Calculated properties

## 4H-SiC in P63mc, S on C's site next to a vacancy of Si, 4H polytype, charge +1, spin 3/2, on the hexagonal site of Si and the quasi-cubic site of C, about Cs symmetry, nucleus: Si with 4 C at 1.85 to 1.89 Å, 1.85 Å from the atom with the most spin, mean of 2 alike
r2SCAN on HSE06 geometries results
remark: a state with opposed spins is lower; the ground state is unsure
spin density integrated over the atom's Voronoi cell: 0.008 electrons

## monoclinic HfO2 in P21/c, Ta on Hf's site next to Zr on Hf's site, charge -1, spin 1, about C1 symmetry, nucleus: Hf with 7 O at 2.06 to 2.24 Å, 4.04 Å from the atom with the most spin
PBEsol on HSE06 geometries results
spin density integrated over the atom's Voronoi cell: 0.015 electrons

## diamond cubic Si in Fd-3m, Au on Si's site next to interstitial Cr, charge +1, spin 1, about C3v symmetry, nucleus: Si with 4 Si at 2.36 Å, 6.1 Å from the atom with the most spin, mean of 6 alike
r2SCAN on HSE06 geometries results
remark: may be spin-contaminated
spin density integrated over the atom's Voronoi cell: -0.024 electrons